Q: What does LDA give for SnSi$_{3}$O$_{8}$ (space group P3) (at 1.5 GPa)?
A: The calculated minimum direct band gap is 3.474 eV.

Task: estimate the PBEsol result for CSiO$_{4}$ (space group P6$_{3}$).
Answer: calculated minimum direct band gap 6.208 eV

Q: What does HSE06@PBE give for Sn$_{3}$HfS$_{8}$ (space group R-3m)?
A: The calculated minimum direct band gap is 1.604 eV.

Q: What does mBJ give for BAl$_{5}$N$_{5}$P (space group P3m1) (+2.4% [0001] uniaxial strain, lateral dimensions fixed)?
A: The calculated minimum direct band gap is 2.371 eV.